Calculations on neutral Sn on the Pt site (SnPt) in SnPt2S2Se4 in C2/m, No. 12 (27-atom cell, from the pure elements) with HSE (remark: doubtful: it includes the strain energy of another functional's geometry) yield a formation enthalpy of 0.40 eV.